According to TPSS, HgCsAs$_{3}$O$_{6}$ (R3) (-1% biaxial strain parallel to (0001)) has an electron effective mass of 0.97 electron masses.

According to DFT (PBEsol), a two-dimensional structure of Nb$_{2}$CrS$_{6}$ has a magnetic moment of 0.36 μB per atom.